Crystal; Symmetry; Functional; Heat of formation [eV per atom]
ReWB4; Pmmn, no. 59; DFT (r2SCAN); -0.41
CeNiPb; F-43m; DFT (r2SCAN); -0.51
AgAuIn2Te2Se2; C2; r2SCAN+rVV10; -0.34
Au3Sc3Sb4; I-43d, no. 220; DFT (r2SCAN); -0.68
Nb5C4N; P-6m2; DFT (r2SCAN); -0.76
ScSrS2; R-3m, no. 166; DFT (r2SCAN); -2.21
AcKS2; Fd-3m, no. 227; r2SCAN+rVV10; -2.19
AlSiAsO5; P-1, no. 2; DFT (r2SCAN); -2.51
VO5As; P4/n, no. 85; r2SCAN+U; -1.82
CeBaN2; P63/mmc, no. 194; DFT (r2SCAN); -1.26
Nb2TaLiNa2O6; P63/mmc, no. 194; DFT (r2SCAN); -2.50
Ag2PdLi2; R-3m, no. 166; rev-vdW-DF2; -0.24
Ca3As2O6; R-3, no. 148; DFT (r2SCAN); -2.48
CsRb2Hf3Ge3TaO16; Cmc21, no. 36; r2SCANh; -2.75
Ni2CaSrH6; Fm-3m, no. 225; DFT (r2SCAN); -0.48
SnPbNaSbO6; R3, no. 146; r2SCAN+rVV10; -1.71